Within r²SCAN, Ta2CoNiIr2Zn2 in P-4m2 is found to have a mean atomic volume of 14.1 Å^3/atom.
Within r²SCAN+rVV10, Cs2CuBrCl6 in I4/mmm is found to have a CBM effective mass of 0.41 m_e.
Rb₃Ce₂ScTe₆ in C2/m was studied in r²SCAN+rVV10, where its magnitude of m_s(Ce) with SOC equals 1.04 Bohr magnetons.
Within r²SCAN+U, CaFe2(HPO4)(PO4)2 in P21/c is found to have an E_hull of 0.0 meV/atom and a density of 3.52 g cm⁻³.
K₂UCl₅ in Pnma was studied in HSE06, where its calculated E_gap equals 3.22 eV.
Zr₆NiSi₂ in P6̄2m was studied in r²SCAN, where its formation enthalpy equals -0.59 eV per atom.
Rb₃SBr in Pnma was studied in r²SCAN+rVV10, where its magnitude of C_Q(Br) equals 21.8 MHz and its highest nuclear quadrupole resonance frequency of bromine equals 12.4 MHz.
YNiGe₂ in Immm was studied in r²SCAN, where its electric field gradient (EFG) V_zz at nickel nuclei equals 2.36 ×10²¹ V/m², its EFG asymmetry parameter η at the Ni site equals 1, its magnitude of C_Q(Ni) equals 9.25 MHz and its highest nuclear quadrupole resonance frequency of nickel equals 5.33 MHz.